Calculated properties

At the DFT-r2SCAN level, a neutral Nb vacancy in monoclinic Nb6C5 (C2/m) (site 8j at 0.24 0.18 0.25, Nb-rich) shows an energy of formation of 4.04 eV.

At the DFT-r2SCAN level, a neutral missing Ti atom in orthorhombic La<sub>2</sub>O<sub>5</sub>Ti (titanium chemical potential at its upper limit) shows an energy of formation of 13.47 eV.

According to DFT-r2SCAN, a neutral missing vanadium atom in Ca<sub>2</sub>O<sub>7</sub>V<sub>2</sub> (C2/m) (vanadium chemical potential at its upper limit) has an energy of formation of 12.13 eV.

At the DFT-r2SCAN level, a neutral missing Co atom in D019 Co<sub>3</sub>W (cobalt chemical potential at its upper limit) shows an energy of formation of 2.06 eV.